First-principles data

Formula & Symmetry & Case & Theory & Remark & Result \\
\hline
orthorhombic In$_5$GaAs$_6$ (indium gallium arsenide) & Amm2, orthorhombic & - & DFT-PBEsol & - & density of states within about 0.4 eV of the Fermi level 0.327 states/eV per atom \\
KYPt2P2 & Pmm2 & neutral P vacancy (site 1 of 2), 24-atom cell & DFT-PBE & - & density of states within about 0.4 eV of the Fermi level 0.455 states/eV per atom \\
Cd3SSe2 & P-3m1 & - & DFT-PBEsol & doubtful & density of states within about 0.4 eV of the Fermi level 0.151 states/eV per atom \\
infinite-layer CaCuO$_2$ & - & In$_{\mathrm{Cu}}$, 1/8 substitution & DFT (r2SCAN) & - & density of states within about 0.4 eV of the Fermi level 0.150 states/eV per atom \\
NbWSe4 & C2/m & - & rev-vdW-DF2 & doubtful & density of states within about 0.4 eV of the Fermi level 0.461 states/eV per atom \\
rhombohedral Mo-Co-Al compound MoCoAl$_{10}$ & R$\bar{3}$, rhombohedral & - & DFT (LDA) & - & density of states within about 0.4 eV of the Fermi level 0.491 states/eV per atom \\
cubic VPtSi (vanadium platinum silicide) & F$\bar{4}$3m, cubic & Al$_{\mathrm{Si}}$, 25% Al doping & DFT (LDA) & - & density of states within about 0.4 eV of the Fermi level 0.823 states/eV per atom \\
orthorhombic MgAgN (magnesium silver nitride) & Pnma, orthorhombic & - & DFT-PBEsol & - & density of states within about 0.4 eV of the Fermi level 0.166 states/eV per atom \\
monoclinic HfTi$_2$Zr$_3$N$_4$ (hafnium titanium zirconium nitride) & Cm, monoclinic & - & PW91 & - & density of states within about 0.4 eV of the Fermi level 0.591 states/eV per atom; energy of mixing from Hf3Zr3N4 and Ti3Zr3N4 in the Cm structure 12.78 meV/atom \\
TiWAlC & P-3m1 & Zn substituting for Al, 25% Zn & DFT (LDA) & - & density of states within about 0.4 eV of the Fermi level 0.417 states/eV per atom \\
trigonal HfSe$_2$Te$_2$Zr & P$\bar{3}$m1, trigonal & - & rev-vdW-DF2 & doubtful & density of states within about 0.4 eV of the Fermi level 0.266 states/eV per atom \\
monoclinic CHf$_3$N$_2$ & P2/m, monoclinic & - & DFT-PBE & - & density of states within about 0.4 eV of the Fermi level 0.249 states/eV per atom \\